With mBEEF, we obtain for BaMgPH in P3m1 a formation enthalpy of -0.93 eV per atom.

With HSE, we obtain for Ti2PtN in R-3m a formation enthalpy of -1.40 eV per atom.

Calculations on ZrNbAlC in P63mc with LDA+SOC (remark: doubtful: it includes the strain energy of another functional's geometry) yield a formation enthalpy of -0.63 eV per atom.

Calculations on Sc$_3$Ru$_2$Ni in Cmmm, No. 65 with PET-OMat-S (machine-learned potential) yield a formation enthalpy of -0.55 eV per atom.

Calculations on CoPtB$_2$ in Amm2, No. 38 with RPA@PBEsol (remark: doubtful: it includes the strain energy of another functional's geometry) yield a formation enthalpy of -0.04 eV per atom.

With AM05, we obtain for SnTaGe2 in P3m1, #156 (remark: doubtful: it includes the strain energy of another functional's geometry) a formation enthalpy of 0.32 eV per atom.

With N12, we obtain for KAgO$_2$ in Pmmm, No. 47 a formation enthalpy of -0.58 eV per atom.

With AM05, we obtain for TiPdPtIn in F$\bar{4}$3m, No. 216 a formation enthalpy of -0.65 eV per atom.

With rSCAN, we obtain for ZrNbVN$_3$ in P6$_3$22, No. 182 a formation enthalpy of -1.29 eV per atom.

With GGA-PBEsol, we obtain for LiHgSBr in P3m1, No. 156 a formation enthalpy of -0.88 eV per atom.

With GGA-PBEsol, we obtain for BaSrRu4P4 in Cmmm a formation enthalpy of -0.97 eV per atom.

With vdW-DF-cx, we obtain for TiW$_2$Ga in P4/mmm, No. 123 (remark: doubtful: it includes the strain energy of another functional's geometry) a formation enthalpy of -0.04 eV per atom.

Calculations on ZrTiBSe in P$\bar{6}$m2, No. 187 with HSE (remark: doubtful: it includes the strain energy of another functional's geometry) yield a formation enthalpy of -1.13 eV per atom.

Calculations on CsKH4N2 in Pm with r²SCAN yield a formation enthalpy of -0.39 eV per atom.

With rVV10, we obtain for Ti$_2$ZrSnS$_8$ in Cm, No. 8 a formation enthalpy of -1.20 eV per atom.

With LDA, we obtain for Y$_7$InO$_{12}$ in Pm, No. 6 (remark: doubtful: it includes the strain energy of another functional's geometry) a formation enthalpy of -3.63 eV per atom.

With MACE-MPA-0 (machine-learned potential), we obtain for Ti$_3$NbC$_2$N$_2$ in Cmmm, No. 65 a formation enthalpy of -1.25 eV per atom.

Calculations on Hg$_3$CdSe$_2$Te$_2$ in R3m, No. 160 with LDA yield a formation enthalpy of -0.23 eV per atom.

Calculations on Mo$_3$Se$_4$Te$_2$ in P$\bar{3}$m1, No. 164 with LDA yield a formation enthalpy of -0.36 eV per atom.

Calculations on La$_2$C$_2$N$_4$IBr in Pm, No. 6 with GGA-PBEsol yield a formation enthalpy of -1.14 eV per atom.

Calculations on Zr3MoCN3 in Amm2, #38 with LDA (remark: doubtful: it includes the strain energy of another functional's geometry) yield a formation enthalpy of -1.50 eV per atom.

Calculations on LiTaRuPb in F$\bar{4}$3m, No. 216 with PET-MAD-S 1.6+D3(BJ) (machine-learned potential) yield a formation enthalpy of -0.07 eV per atom.

Calculations on Ti$_4$TaRh$_3$ in P4/mmm, No. 123 with r²SCAN yield a formation enthalpy of -0.63 eV per atom.

With MS1, we obtain for Lu$_2$PdAg in P4/mmm, No. 123 a formation enthalpy of -0.69 eV per atom.